rev-vdW-DF2 gives the band of the C-H stretch of CH bonded to two C and Ru (5 modes per cell) at the reacting site after the step N-H* + RuCp2 → N-Ru(C5H5)* + CpH on β-Si₃N₄(0001) functionalized with NH₂ at 6.0/nm² and NH at 6.0/nm² (1.5 nm² supercell) (remark: not checked against measurements; the product may have lower forms) an infrared intensity (per cell, field normal to the surface) of 5.4 km/mol.